Simulation summary

Crystal & Space group & Case & Theory & Remark & net spin magnetic moment per cell [μ_B] & Maximum atom-resolved spin moment [μ_B] \\
\hline
trigonal SiGe & #156 & neutral V$_\text{Si}$ (site 1 of 6), 48-atom host supercell & LDA & doubtful & 0.457 & 0.032 \\